DFT results

compound	space group	case	theory	remark	energy of substitution [eV]
tetragonal BaCd11	I41/amd	substitutional indium impurity at the cadmium site (In(Cd)) (site 2 of 3), sublattice concentration 1/22	r2SCAN	-	0.2
PdGa5	I4/mcm	Pb substituting for Ga (2-fold site), 1 in 20	optB88-vdW	doubtful: it includes the strain energy of another functional's geometry	1.3
GaP (gallium phosphide)	-	substitutional arsenic impurity at the phosphorus site (As(P)), sublattice concentration 1/16	PBE+D3(BJ)	doubtful: it includes the strain energy of another functional's geometry	0.2
trigonal SnPtSSe3	P3m1	substitutional antimony impurity at the selenium site (Sb(Se)) (site 1 of 3), sublattice concentration 1/12	PBE+rVV10L	doubtful: it includes the strain energy of another functional's geometry	0.3